Simulation summary

| Crystal | Space group | Case | Functional | Result |
|---|---|---|---|---|
| Mg₂GeSiP₄ | I4̄, no. 82 | in the Mg₂SnSiP₄ lattice | MACE-MPA-0 (machine-learned potential) | lowest optical phonon at the zone centre (negative if imaginary) 125.0 cm⁻¹ |
| BaSrPd₂Al₄ | Amm2, no. 38 | - | PBEsol | lowest optical phonon at the zone centre (negative if imaginary) 67.70 cm⁻¹; electron-phonon coupling constant λ 0.363; electrons' mean free path at 300 K 7.451 nm |
| aluminium monotelluride (AlTe) | Fm3̄m, no. 225 | +1.5% axial strain along [001] at fixed cross-section | PET-OMAD-S (machine-learned potential) | lowest optical phonon at the zone centre (negative if imaginary) 128.0 cm⁻¹ |
| Zn3MoO6 | R3 | +2% biaxial strain in the (0001) plane | r2SCAN+D3(BJ)-ATM | lowest optical phonon at the zone centre (negative if imaginary) 61.61 cm⁻¹; mean electronic relative permittivity 5.254; long-wavelength refractive index (mean over directions) 2.292; birefringence (extraordinary less ordinary index) -0.154 |